Calculations on MoSSe monolayer (S side down) supported on Ta2Se with r²SCAN+rVV10 with HSE06 band edges (remark: this method failed a lab check: a barrier's change between two contacts, against spectra) yield an electron barrier of 0.145 eV and a hole barrier of 1.80 eV.
With r²SCAN+rVV10 with HSE06 band edges, we obtain for P4/mmm CoPt(001) on Pna21 MgGeN2(010) (remark: this method failed a lab check: a barrier's change between two metals on one substrate) an electron barrier of 1.75 eV and a hole barrier of 2.41 eV.
With r²SCAN+rVV10 with HSE06 band edges, we obtain for the TaC(100)/BaO2(001) contact (remark: this method failed a lab check: a barrier's change between two metals on one substrate) an electron barrier of 1.35 eV and a hole barrier of 2.51 eV.
With r²SCAN+rVV10 with HSE06 band edges, we obtain for the YCu5(10-10)/NaErS2(0001) contact (remark: this method failed a lab check: a barrier's change between two metals on one substrate; 4f levels left out) an electron barrier of 1.54 eV and a hole barrier of 1.60 eV.